Computed values

When bismuth incorporated on the germanium sublattice (next to 5 Ge, 2 Ta and 3 W) in WTa$_{2}$Ge$_{6}$ [C222] (1 out of 24) is calculated with r²SCAN+rVV10, the substitution energy is 2.50 eV.
We ran HSE06 hybrid DFT on gallium incorporated on the nitrogen sublattice in pyrite-type platinum pernitride (1 out of 16) and found that its substitution energy is 4.25 eV.
When I substituting for Te in Ir2AuTe4 [Fd-3m] (1 in 32) is calculated with r2SCAN meta-GGA (remark: doubtful: two programs disagree under PBEsol), the substitution energy is 0.50 eV.
When sulfur incorporated on the oxygen sublattice (4-fold site) in perovskite gadolinium nickelate [Pnma] (1 out of 24) is calculated with r2SCAN meta-GGA, the substitution energy is 3.63 eV.
When N substituting for O in tetragonal PdO [P42/mmc] (1 in 16) is calculated with HSE06 hybrid DFT, the substitution energy is 2.69 eV.
We ran r²SCAN+D3(BJ)-ATM+SOC on magnesium incorporated on the copper sublattice in CdCuLaAs$_{2}$ [P3m1] (1 out of 6) (remark: doubtful: it includes the strain energy of another functional's geometry) and found that its substitution energy is -0.74 eV.
When In substituting for Si in Zn2SnSiP4 [I-4] (1 in 5) is calculated with DFT-LDA (remark: doubtful: it includes the strain energy of another functional's geometry), the substitution energy is 1.08 eV.
We ran GGA-PBEsol on silver incorporated on the indium sublattice (next to 12 Cu, 3 Hf and 1 In) in In$_{3}$Cu$_{8}$Hf [Cm] (1 out of 9) and found that its substitution energy is -0.20 eV.
When bismuth incorporated on the yttrium sublattice (next to 1 C, 2 P and 3 S) in Y$_{8}$CP$_{3}$S$_{4}$ [R-3m] (1 out of 16) is calculated with GGA-PBEsol, the substitution energy is 3.96 eV.
We ran HSE06 hybrid DFT on As substituting for S in Cu2B2SSe3 [C2] (1 in 4) (remark: doubtful: it includes the strain energy of another functional's geometry) and found that its substitution energy is 1.63 eV.
When bromine incorporated on the boron sublattice in AlB2-type zirconium diboride (1 out of 16) is calculated with HSE06 hybrid DFT (remark: doubtful: it includes the strain energy of another functional's geometry), the substitution energy is 9.13 eV.
When Ni substituting for Co in MgLaCoAl2 [P4/mmm] (1 in 8) is calculated with GGA-PBEsol, the substitution energy is -0.01 eV.
We ran r2SCAN meta-GGA on ruthenium incorporated on the niobium sublattice in Cr3Si-type triniobium aluminide (1 out of 24) and found that its substitution energy is -0.85 eV.
We ran DFT-LDA on bismuth incorporated on the tellurium sublattice in AlCd$_{2}$AgTe$_{4}$ [I-42m] (1 out of 16) (remark: doubtful: it includes the strain energy of another functional's geometry) and found that its substitution energy is 1.71 eV.
When hafnium incorporated on the niobium sublattice (site 3 of 3) in Mo$_{6}$Nb$_{5}$Ta [C2/m] (1 out of 10) is calculated with rev-vdW-DF2 (remark: doubtful: it includes the strain energy of another functional's geometry), the substitution energy is 0.22 eV.
When arsenic incorporated on the selenium sublattice in ordered BeSe$_{0.25}$Te$_{0.75}$ [P-4m2] (1 out of 8) is calculated with HSE06 hybrid DFT (remark: doubtful: it includes the strain energy of another functional's geometry), the substitution energy is 2.29 eV.
We ran PET-OMAD-S (machine-learned potential) on germanium incorporated on the indium sublattice in InCo$_{4}$Se$_{8}$ [F-43m] (1 out of 4) and found that its substitution energy is 0.17 eV.
We ran GGA-PBEsol on molybdenum incorporated on the tungsten sublattice in Ir$_{3}$W [Pm-3m] (1 out of 8) and found that its substitution energy is 0.01 eV.
We ran BEEF-vdW on Ga substituting for Si (6-fold site) in Zr10Si7 [P-31m] (1 in 21) (remark: doubtful: it includes the strain energy of another functional's geometry) and found that its substitution energy is 1.05 eV.
When chromium incorporated on the vanadium sublattice in Ni$_{9}$VSc$_{2}$ [P4/mmm] (1 out of 4) is calculated with r2SCAN meta-GGA, the substitution energy is 1.53 eV.
When niobium incorporated on the titanium sublattice in TiTl$_{3}$OF$_{5}$ [P1] (1 out of 4) is calculated with r²SCAN+rVV10 (remark: doubtful: it includes the strain energy of another functional's geometry), the substitution energy is 2.28 eV.
When Sn substituting for As in Nb3AsSe3 [P63/m] (1 in 4) is calculated with PET-OMAD-S (machine-learned potential), the substitution energy is 1.79 eV.
We ran GGA-PBEsol on bismuth incorporated on the titanium sublattice in C54 titanium disilicide [Fddd] (1 out of 12) and found that its substitution energy is 5.85 eV.
We ran GGA-PBEsol on zinc incorporated on the aluminum sublattice in AlYC [Cmcm] (1 out of 12) and found that its substitution energy is 0.65 eV.
We ran HSE06 hybrid DFT on boron incorporated on the carbon sublattice (next to 3 Nb and 3 Ta) in TaNb$_{2}$VC$_{4}$ [R-3m] (1 out of 16) and found that its substitution energy is -0.03 eV.
We ran GGA-PBEsol on tin incorporated on the arsenic sublattice (next to 3 Ga and 1 In) in ordered In$_{0.5}$Ga$_{1.5}$NAs [Pm] (1 out of 8) and found that its substitution energy is 1.59 eV.
When hafnium incorporated on the vanadium sublattice (next to 4 Ti and 4 V) in IrV$_{2}$Ti [F-43m] (1 out of 16) is calculated with GGA-PBEsol, the substitution energy is 0.84 eV.
We ran r2SCAN meta-GGA on barium incorporated on the strontium sublattice in Nb$_{3}$Sr$_{2}$KO$_{9}$ [P-3m1] (1 out of 4) and found that its substitution energy is -0.02 eV.
We ran PET-OMat-S (machine-learned potential) on zinc incorporated on the gallium sublattice in a sheet of ordered In$_{0.75}$Ga$_{0.25}$Se$_{0.75}$S$_{0.25}$ (1 out of 4) and found that its substitution energy is 0.27 eV.
When zirconium incorporated on the hafnium sublattice (15-fold site) in Pd$_{4}$TiHf$_{2}$As$_{4}$ [P1] (1 out of 6) is calculated with GGA-PBEsol, the substitution energy is -0.30 eV.
When zinc incorporated on the tin sublattice (site 4 of 4) in Sn$_{3}$InAu$_{2}$ [P-6m2] (1 out of 18) is calculated with DFT-LDA (remark: doubtful: it includes the strain energy of another functional's geometry), the substitution energy is 0.59 eV.
When cadmium incorporated on the silver sublattice in InAgBa$_{4}$ [P4/mmm] (1 out of 4) is calculated with r²SCAN+SOC (remark: doubtful: it includes the strain energy of another functional's geometry), the substitution energy is -0.36 eV.